r2SCAN gives LaUTe4 (P4mm) (remark: the magnetic order is undecided) a largest atomic moment of 2.79 μB, a magnetisation of 0.18 T, a size of the spin polarisation at Fermi level of 38 % and a lead of parallel spins over the best other order of 0.0 meV per magnetic atom. r2SCAN gives Mn5NiLa2O12 (Immm) a largest atomic moment of 3.37 μB, a magnetisation of 0.90 T, a size of the spin polarisation at Fermi level of 100 % and a lead of parallel spins over the best other order of -25 meV per magnetic atom.